- gaseous Cr(CO)4(SMe2)⁺, doublet, cation of: tetracarbonyl(dimethyl sulfide)chromium: ωB97X-D3(BJ) (remark: a ground state's spin is unsure) shortest central atom–ligand distance d(Cr–C) 1.942 Å, longest Cr–C distance from the central atom to a ligand 2.002 Å, Cr-S internuclear distance 2.321 Å, minimum C-Cr-C angle 90 degrees, largest carbon–chromium–carbon bond angle 178 degrees, smallest ∠(C–Cr–S) 90 degrees